Calculated properties

SiPh(OMe)3 adsorbed on hydroxylated monoclinic HfO2(-111), with 2.3 terminal OH and 2.3 bridging OH per nm², coverage 0.76 per nm², intact; RPBE-D3//r2SCAN+rVV10 (remark: not checked against measurements); Ead (negative values indicate attraction to the surface): -1.71 eV
HF on the silanol-free α-quartz SiO2(0001) surface terminated by Si–O–Si bridges, molecular adsorption, coverage 0.70 nm⁻²; CCSD(T)-corrected RPA+rSE//r2SCAN+rVV10 (remark: not checked against measurements); Ead (negative values indicate attraction to the surface): -0.20 eV
H2 on the (321) surface of molybdenum precovered with 7.2 carbon atoms per nm², surface cell area 1.11 nm²; rev-vdW-DF2 (remark: this method missed its lab check on clean surfaces; the surface itself rearranges); adsorption energy, with more negative values meaning stronger binding: -0.50 eV
Al(CH2CHCH2)Cl2 adsorbed on the Al/Co-terminated CoAl(110) surface; rev-vdW-DF2 (remark: this method missed its lab check; some starts fell apart, so it may be short-lived); adsorption energy, with more negative values meaning stronger binding: -2.99 eV; formation energy w.r.t. Al(s) + CH4(g) + HCl(g) + H2(g): -1.74 eV
clean amorphous InGaZnO4 with adsorbed CH4, molecular adsorption, coverage 0.86 nm⁻²; ωB97M-V//r2SCAN+rVV10 (remark: not checked against measurements; one small patch, and a learned potential made the glass); Ead (negative values indicate attraction to the surface): -0.39 eV
2,2,6,6-tetramethyl-3,5-heptanedione (enol) adsorbed on β-Si3N4(0001) with 6.0 F and 6.0 NH per nm², molecular adsorption, coverage 0.67 nm⁻²; RPBE-D3//r2SCAN+rVV10 (remark: not checked against measurements); Ead (negative values indicate attraction to the surface): -0.64 eV
acetylacetone (enol) adsorbed on fluorinated anatase TiO2(101), with 5.2 terminal F and 5.2 bridging F per nm², molecular adsorption, coverage 0.86 nm⁻²; r2SCAN+rVV10 (remark: not checked against measurements; a bond of the surface opens); Ead (negative values indicate attraction to the surface): -0.79 eV
(2,4-dimethylpentadienyl)(ethylcyclopentadienyl)ruthenium adsorbed on bare Co(0001), molecular adsorption, coverage 0.68 nm⁻²; rev-vdW-DF2 (remark: the same calculation in r2SCAN+rVV10 missed its lab check; partly dissociated, with a bond stretched by over 18%; at best metastable, as a reacted form is lower in r2SCAN+rVV10); Ead (negative values indicate attraction to the surface): -1.74 eV
C2H2 on the (111) surface of iridium precovered with 16.5 silicon atoms per nm², surface cell area 1.03 nm²; optB88-vdW//rev-vdW-DF2 (remark: the same calculation in rev-vdW-DF2 missed its lab check on clean surfaces; the surface itself rearranges; the layer has a lower arrangement that the search missed; the layer is metastable); adsorption energy, with more negative values meaning stronger binding: -3.29 eV; coverage-induced change in adsorption energy from the clean surface (positive if weaker): -0.39 eV
cyclo-CH2CH2CH2CHCH adsorbed on Ru(10-15); rev-vdW-DF2 (remark: this method missed its lab check); adsorption energy, with more negative values meaning stronger binding: -1.97 eV; formation energy w.r.t. CH4(g) + H2(g): 2.84 eV
atomic H adsorbed on GaN(10-10), with one OH on each top Ga and one H on each top N, areal density of adsorbates: 1.01 nm⁻²; RPBE-D3//r2SCAN+rVV10 (remark: not checked against measurements; a self-trapped state could be lower; the gap nearly closes, so it's sensitive to the cell and method); Ead (negative values indicate attraction to the surface): -0.78 eV; adsorption energy with respect to 1/2 H2(g): 1.51 eV
SiHBr3 adsorbate on a Mo/Si-terminated (110) slab of tetragonal MoSi2; optB88-vdW//rev-vdW-DF2 (remark: the same calculation in rev-vdW-DF2 missed its lab check); adsorption energy, with more negative values meaning stronger binding: -2.43 eV; formation energy (gas-phase references: HBr, SiH4, H2): -4.79 eV
atomic Cl adsorbed on diamond(100)-(2×1), with one H on each dimer atom, coverage 0.99 per nm²; r2SCAN+rVV10 (remark: not checked against measurements; the gap nearly closes, so it's sensitive to the cell and method); Ead (negative values indicate attraction to the surface): -0.94 eV; adsorption energy with respect to 1/2 Cl2(g): 0.37 eV
pyridine adsorbed on Ge(100)-(2×1), with one Cl on each dimer atom, coverage 0.78 per nm², intact; r2SCAN+rVV10 (remark: not checked against measurements; a bond of the surface opens); Ead (negative values indicate attraction to the surface): -0.56 eV
CH2CO adsorbed on the Rh(111) surface; optB88-vdW//rev-vdW-DF2 (remark: the same calculation in rev-vdW-DF2 missed its lab check); adsorption energy, with more negative values meaning stronger binding: -1.71 eV; formation energy (gas-phase references: CH4, H2O, H2): 2.07 eV
SiH3Cl on the Si-terminated (10-12) surface of NbSi2; RPBE//rev-vdW-DF2 (remark: the same calculation in rev-vdW-DF2 missed its lab check; some starts fell apart, so it may be short-lived); adsorption energy, with more negative values meaning stronger binding: -0.22 eV; formation energy (gas-phase references: SiH4, HCl, H2): -0.90 eV
SiMe2(NMe2)2 adsorbed on bare Ti(0001), molecular adsorption, coverage 0.84 nm⁻²; rev-vdW-DF2 (remark: the same calculation in r2SCAN+rVV10 missed its lab check; the program warned about an electronic state; at best metastable, as a reacted form is lower in r2SCAN+rVV10); Ead (negative values indicate attraction to the surface): -1.61 eV
AlMeCl2 adsorbed on a free monolayer of MoS2, molecular adsorption, coverage 0.72 nm⁻²; HSE06-D3//r2SCAN+rVV10 (remark: not checked against measurements; counts from the monomer, though the vapour can be largely dimers); Ead (negative values indicate attraction to the surface): -0.95 eV
SiMe3(OEt) adsorbed on 4H-SiC(0001), with one OH on each top Si atom, coverage 1.02 per nm², intact; HSE06-D3//r2SCAN+rVV10 (remark: not checked against measurements; an idealized termination); Ead (negative values indicate attraction to the surface): -0.60 eV
H2O(ads) on bare monoclinic-phase ZrO2(001), molecular adsorption, coverage 0.93 nm⁻²; ωB97M-V//r2SCAN+rVV10 (remark: the surface is metastable, as it has a lower form; at best metastable, as a reacted form is lower in r2SCAN+rVV10); Ead (negative values indicate attraction to the surface): -1.53 eV
TiF4/hydroxylated α-Al2O3(0001), bridging OH density 15.3 nm⁻², molecular adsorption, coverage 0.73 nm⁻²; RPBE-D3//r2SCAN+rVV10 (remark: not checked against measurements); Ead (negative values indicate attraction to the surface): -1.01 eV
AlHI2 adsorbed on the Al/Ir-terminated IrAl(110) surface; rev-vdW-DF2 (remark: this method missed its lab check; a bond is so stretched that an adsorbate may be little more than its pieces; some starts fell apart, so it may be short-lived); adsorption energy, with more negative values meaning stronger binding: -3.30 eV; ΔEf (vs. Al(s), HI(g), H2(g)): -4.72 eV
trimethyl(pyrrolidino)silane adsorbed on bare Cu2O(111), molecular adsorption, coverage 0.81 nm⁻²; r2SCAN+rVV10 (remark: not checked against measurements); Ead (negative values indicate attraction to the surface): -1.65 eV
GeH4 adsorbed on the clean MgO(100) surface, molecular adsorption, coverage 0.71 nm⁻²; RPBE-D3//r2SCAN+rVV10 (remark: not checked against measurements); Ead (negative values indicate attraction to the surface): -0.43 eV
adsorbed CF2 on bare Ta(110), molecular adsorption, coverage 0.81 nm⁻²; r2SCAN+rVV10 (remark: this method missed its lab check; at best metastable, as a reacted form is lower in r2SCAN+rVV10); Ead (negative values indicate attraction to the surface): -2.93 eV
SiMe3(NHSiMe3) adsorbed on Si(100)-(2×1), with one NH2 and one H on each dimer, and every NH2 on the same side of the row, coverage 0.85 per nm², intact; HSE06-D3//r2SCAN+rVV10 (remark: not checked against measurements); Ead (negative values indicate attraction to the surface): -0.77 eV
CF2CCHC(CF2)OH adsorbed on Al-terminated θ-CuAl2(001); rev-vdW-DF2 (remark: this method missed its lab check; some starts fell apart, so it may be short-lived); adsorption energy, with more negative values meaning stronger binding: -3.28 eV; E_f (vs. H2O(g), CH4(g), HF(g), H2(g)): 8.03 eV
MeSH adsorbed on bare RuO2(110), coverage 0.85 per nm², intact; vdW-DF2 (remark: the same calculation in r2SCAN+rVV10 missed its lab check; at best metastable, as a reacted form is lower in r2SCAN+rVV10); Ead (negative values indicate attraction to the surface): -1.44 eV
AlMe3 adsorbed on Si0.5Ge0.5(100), with OH on each dimer's Si and H on its Ge, on alternate sides of the row, molecular adsorption, coverage 0.82 nm⁻²; RPA@PBEsol//r2SCAN+rVV10 (remark: not checked against measurements; one random arrangement of the alloy; counts from the monomer, though the vapour can be largely dimers; at best metastable, as a reacted form is lower in r2SCAN+rVV10); Ead (negative values indicate attraction to the surface): -1.21 eV
clean c-TaN(100) substrate, distorted, after CH2F2 adsorption, molecular adsorption, coverage 0.65 nm⁻²; vdW-DF2 (remark: the same calculation in r2SCAN+rVV10 missed its lab check; the clean slab has a lower form in this method; the thin slab distorts; the surface is metastable, as it has a lower form); Ead (negative values indicate attraction to the surface): -0.39 eV
hexafluoroacetylacetone (enol) adsorbed on amorphous Si2N2O with 1.7 NH2, 3.4 OH and 3.4 NH per nm², molecular adsorption, coverage 0.85 nm⁻²; RPBE-D3//r2SCAN+rVV10 (remark: not checked against measurements; one small patch, and a learned potential made the glass; the surface is metastable, as it has a lower form; at best metastable, as a reacted form is lower in r2SCAN+rVV10); Ead (negative values indicate attraction to the surface): -0.20 eV
Mo(CO)6 on TiN(111) terminated by a complete O layer in the following N positions, with H on one third of the O, molecular adsorption, coverage 1.08 nm⁻²; vdW-DF2 (remark: not checked against measurements; an idealized termination); Ead (negative values indicate attraction to the surface): -0.50 eV